Computed values

Q: What does r2SCAN give for NaEuS2 [R-3m]?
A: The interband ε2 at 0.5 eV is 4.0, the interband ε2 at 0.75 eV is 3.8, the interband ε2 at 1 eV is 3.1, the interband ε2 at 1.25 eV is 3.9, the interband ε2 at 1.5 eV is 2.3 and the interband ε2 at 2 eV is 2.4.

Q: What does r2SCAN give for Pd2AgTl [P4/mmm]?
A: The ⟨ε2^inter⟩ (800–2500 nm) is 60.

Q: What does r2SCAN give for ZrRuPtZn [F-43m]?
A: The DOS(EF) is 0.10 per eV per atom.

Q: What does r2SCAN+rVV10 give for C15H10N2OS [P-1]?
A: The volume per atom is 10.6 Å^3/atom.

Q: What does r2SCAN+rVV10 give for the 119Sn Mössbauer resonance in SnBS3 [P21/c]?
A: The Sn isomer shift relative to CaSnO3 or SnO2 is 3.62 mm/s, the Sn quadrupole splitting is 0.87 mm/s, the principal EFG component Vzz at the Sn site is -9.71 ×10²¹ V/m² and the electric field gradient asymmetry η at the tin nucleus is 0.70.

Q: What does HSE06 give for matlockite-type CaIF?
A: The calculated Eg is 5.26 eV.

Task: estimate the r2SCAN result for KLi2SbS4 [I-42m].
Answer: electron occupation of the 3p subshell per potassium atom 6.0, normalized first moment of the occupied K 3p projected density of states about the VBM -12.17 eV, electron occupation of the 5s subshell per antimony atom 1.3, normalized first moment of the occupied Sb 5s projected density of states about the VBM -10.13 eV, electron occupation of the 5p subshell per antimony atom 2.5 and electron occupation of the 3p subshell per sulfur atom 4.9

Task: estimate the r2SCAN result for CaGaSn2 [I4/mmm].
Answer: calcium 3d density of states at the Fermi energy per eV per calcium atom 0.35, gallium 4s density of states at the Fermi energy per eV per gallium atom 0.090, gallium 4p density of states at the Fermi energy per eV per gallium atom 0.24, tin 5s density of states at the Fermi energy per eV per tin atom 0.073 and tin 5p density of states at the Fermi energy per eV per tin atom 0.42

Task: estimate the r2SCAN result for ZrNiRhSi2 [I-4m2].
Answer: magnetization M 0.00 Bohr magnetons per atom

Task: estimate the r2SCAN result for CrFe2Pt [I4/mmm].
Answer: average Bader volume per Cr atom 10.5 Å3, average Bader volume per Fe atom 11.5 Å3 and average Bader volume per Pt atom 19.6 Å3

Q: What does r2SCAN+U shifted to the HSE06 gap give for Ta2VO6 [C2/m]?
A: The refractive index n along [010] at λ = 589 nm is 2.06, the index of refraction at 589 nm almost perpendicular to the ab-plane is 2.15 and the refractive index at 589 nm for light polarized at 10° to a is 2.28.

Q: What does r2SCAN+rVV10 give for Ba2YGaS5 [P-1]?
A: The average Bader volume per Ba atom is 26.1 Å3, the average Bader volume per Y atom is 14.7 Å3, the average Bader volume per Ga atom is 11.8 Å3 and the average Bader volume per S atom is 31.2 Å3.